We ran GFN1-xTB (tight binding) on SnSi₇C₈ [P3m1, No. 156] (-1.6% biaxial strain in the (0001) plane) and found that its average volume per atom is 11.2 A^3/atom.
When a two-dimensional structure of nickel phosphorus trisulfide is calculated with revPBE (remark: not the ground state), the maximum site-projected spin moment is 1.281 μB.
When In₃Ga₅Te₃Se₅ [P3m1, No. 156] (+3% biaxial strain in the (0001) plane, other dimensions held) is calculated with PBE+D3(BJ), the total energy per atom referenced to zero strain is 12.12 meV atom⁻¹ and the mean biaxial stress (tension positive) is 2.301 GPa.
When Hf2VN3 [P-3m1] (on the lattice of Hf2ZrN3) is calculated with DFT (PBE), the average nearest-neighbor distance ⟨dNN⟩ is 2.264 Å and the V-site bond length averaged over the 6 nearest neighbours is 2.245 Å.
When aluminum phosphate [Pnma, No. 62] is calculated with rSCAN, the hole effective mass (harmonic mean over directions) is 1.824 m₀.
We ran r2SCAN meta-GGA on Ba₂ZrPbO₆ (barium zirconium lead oxide) [Fm3̄m, No. 225] and found that its CBM effective mass is 0.37 m₀.
When the Fe-Ni compound Fe₇Ni [C2/m, No. 12] (+1.6% uniaxial strain along [100], other dimensions held) is calculated with DFT (PBE), the electronic density of states near the Fermi level (within about 0.2 eV) is 0.856 states/eV per atom, the spin polarization around the Fermi energy is -7.12 %, the maximum site-projected spin moment is 2.552 μB, the total energy per atom referenced to zero strain is 2.352 meV atom⁻¹ and the uniaxial stress σ (positive in tension) is 4.596 GPa.
When a two-dimensional structure of indium(III) iodide is calculated with DFT (PBEsol) (remark: without LO-TO splitting), the highest phonon wavenumber at q = 0 (without LO–TO splitting) is 183 cm^-1.